Simulation summary

Crystal  Space group  System  Method  Remark  Result
ε1-copper germanide  Pmmn  [100] axis strained uniaxially by +2%  r²SCAN  -  density of states within about 0.2 eV of the Fermi level 0.259 states/eV per atom; energy relative to the unstrained cell 2.302 meV/atom; uniaxial stress, positive in tension 2.814 GPa
In<sub>2</sub>ZrC  P6<sub>3</sub>/mmc  -  HSE06  -  density of states within about 0.2 eV of the Fermi level 0.633 states/eV per atom
Sc6In2N  Fm-3m  -  r²SCAN  -  density of states within about 0.2 eV of the Fermi level 0.991 states/eV per atom
V2CrMo  P4/mmm  -  MACE-MPA-0 (machine-learned potential)  -  formation energy -0.1 eV/atom
Ba2CoPtN  P4/mmm  -  PET-OMat-S (machine-learned potential)  not the ground state  lowest optical phonon at the zone centre (negative if imaginary) 47.19 cm⁻¹
Ba<sub>2</sub>CoOsO<sub>6</sub>  Fm-3m  -  PBEsol  not the ground state  density 8.152 g/cm³; mean distance to the nearest neighbour 2.120 Å; lattice constant a 7.963 Å; mean distance from the Ba site to its 12 nearest neighbours 2.816 Å
NbMoPtNi  Pmmm  -  r²SCAN  -  density 12.55 g/cm³; mean distance to the nearest neighbour 2.708 Å; lattice constant a 3.823 Å; lattice constant b 3.837 Å; lattice constant c 3.991 Å; mean distance from the Nb site to its 12 nearest neighbours 2.747 Å
Au<sub>2</sub>Pd<sub>3</sub>NiIn<sub>2</sub>  Amm2  -  PBEsol  -  density of states within about 0.2 eV of the Fermi level 0.329 states/eV per atom; shear modulus (Hill average) 49.81 GPa; Young's modulus (Hill average) 135.8 GPa; Poisson's ratio (Hill average) 0.363; longitudinal speed of sound in a polycrystal 4.202 km/s; transverse speed of sound in a polycrystal 1.948 km/s
Mo<sub>3</sub>Fe  Pm-3n  -  PET-OMat-S (machine-learned potential)  -  lowest optical phonon at the zone centre (negative if imaginary) 126.0 cm⁻¹
Pt<sub>3</sub>Ni<sub>5</sub>  I-4m2  constrained to the Pt<sub>3</sub>Pd<sub>5</sub> lattice  r²SCAN  -  calculated band gap 0.0 eV
BeZn<sub>3</sub>Te<sub>3</sub>S  R3m  -  PET-OMAD-S (machine-learned potential)  -  shear modulus (Hill average) 27.25 GPa; Young's modulus (Hill average) 70.43 GPa; elastic constant C11 98.81 GPa; elastic constant C12 40.32 GPa; elastic constant C13 30.77 GPa; elastic constant C33 107.0 GPa
FeNi<sub>5</sub>  P-62m  constrained to the PdNi<sub>5</sub> lattice  PBEsol  -  density of states within about 0.2 eV of the Fermi level 1.141 states/eV per atom; spin polarisation near the Fermi level -70.70 %; largest spin moment on one atom 2.811 μB; magnetocrystalline anisotropy (positive for an easy axis) 0.021 meV/atom; magnetocrystalline anisotropy per volume (positive for an easy axis) 0.296 MJ/m³; orbital moment of the most magnetic element 0.052 μB